First-principles data

Task: estimate the DFT-HSE06 result for the Ti–C complex (Ti_{Hf}–C_{O}) in HfO2 in Pca2_1, no. 29 (charge +1, spin 1/2, on the O site with 3 Hf at a mean 2.10 Å, about C1 symmetry, nucleus: O with 3 Hf at 2.04 to 2.12 Å, 2.64 Å from the atom with the most spin) (remark: this charge is never the stable one; the electron may be partly the host's own).
Answer: net p spin on the atom (in its PAW sphere) 0.018 electrons

Task: estimate the DFT-HSE06 result for the H–Ca complex (H_{i}–Ca_{Al}) in corundum (Al2O3) (charge -1, spin 1/2, about C1 symmetry, nucleus: O with 3 Al at 1.84 to 1.92 Å, 1 H at 2.00 Å and 1 Ca at 2.29 Å, 2.0 Å from the atom with the most spin) (remark: this charge is never the stable one).
Answer: net p spin on the atom (in its PAW sphere) 0.063 electrons

Task: estimate the DFT-HSE06 result for the Si–S complex (Si_{Al}–S_{N}) in wurtzite AlN in P6_3mc, no. 186 (charge +1, spin 1/2, about Cs symmetry, nucleus: N with 1 Si at 1.78 Å and 3 Al at 1.93 Å, 1.78 Å from the atom with the most spin).
Answer: net p spin on the atom (in its PAW sphere) 0.021 electrons